Task: estimate the r²SCAN+rVV10 result for a-Al30Sc14.8O31.5N23.8 (remark: a learned potential made the glass).
Answer: mass per unit volume 3.312 g/cm3, Young's modulus of elasticity 162 GPa, average cation coordination number 4.60, average nearest-neighbor bond length 1.960 Å and formation energy per atom -2.53 eV atom⁻¹

Q: What does r²SCAN give for amorphous germanium lanthanum tellurium oxide (Ge0.72La0.05Te0.23O1.975) (remark: a learned potential made the glass)?
A: The static relative permittivity εr is 9.13.